{"formula": "Ru₂PtNi", "sg": "#156", "xc": "SevenNet-0 (machine-learned potential)", "formation energy per atom [eV per atom]": 0.07}
{"formula": "Mg3Zn2O5", "sg": "R-3m", "xc": "PBEsol", "unit-cell edge length a [angstrom]": 3.001, "c-axis lattice parameter [angstrom]": 36.55, "density ρ [g/cm3]": 4.958, "mean nearest-neighbour distance [angstrom]": 2.108}